First-principles data

Within r²SCAN, In-doped Ir at 400 K is found to have a grain-boundary segregation free energy ΔG_seg of -0.786 eV, a segregation energy at the most favorable site of -1.187 eV and a change in crystal volume due to one solute atom of 4.654 Å^3. Within r²SCAN, Te in an hcp Co matrix (T = 550 K) is found to have a grain-boundary segregation free energy ΔG_seg of -0.314 eV, a segregation energy at the most favorable site of -0.473 eV and a change in crystal volume due to one solute atom of 9.624 Å^3. Within r²SCAN, Cd-doped Co at 700 K is found to have a grain-boundary segregation free energy ΔG_seg of -0.892 eV, a segregation energy at the most favorable site of -1.333 eV and a change in crystal volume due to one solute atom of 8.011 Å^3. Within r²SCAN, N in an hcp Co matrix (T = 700 K) is found to have a grain-boundary segregation free energy ΔG_seg of -0.289 eV, a segregation energy at the most favorable site of -0.461 eV and a change in crystal volume due to one solute atom of 7.568 Å^3.